## BaCuSn₄ (Cmcm)
DFT-r2SCAN results
formation energy: -0.25 eV per atom

## Al4Pu4O11 (Pm)
r2SCAN+U results
formation energy: -3.35 eV per atom

## AsCs₂Te₃ (P2₁/c)
r2SCAN+rVV10 results
formation energy: -0.77 eV per atom

## Ag₆InMg₂ (P4₂/mnm)
DFT-r2SCAN results
formation energy: -0.12 eV per atom

## AuTe₂Y (Ima2)
r2SCAN+rVV10 results
formation energy: -1.04 eV per atom

## Ag₂ErGdS₄ (Cmm2)
DFT-r2SCAN results
formation energy: -1.55 eV per atom

## CuNiSi₂Sr (I4̄m2)
DFT-r2SCAN results
formation energy: -0.44 eV per atom

## Ca₂CuO₆Te (P2₁/c)
r2SCAN+U results
formation energy: -2.12 eV per atom